DFT results

GGA-PBE predicts that diaspore-type ScHO2 has an atomic volume of 10.1 Å³ per atom.
MACE-MPA-0 (machine-learned potential) gives Cd4SeSTe2 in P2/m (remark: without LO-TO splitting) a maximum zone-center phonon frequency (no LO-TO splitting) of 152 cm-1.